r2SCAN+rVV10 predicts that BiSnAs₂ in R3m has a minimum tin–arsenic bond distance d_min of 2.72 angstrom and a minimum bismuth–arsenic bond distance d_min of 2.81 angstrom.
r2SCAN meta-GGA gives FeRhPdCu in F-43m a second-order elastic constant C11 of 239 GPa, a second-order elastic constant C12 of 178 GPa and a second-order elastic constant C44 of 121 GPa.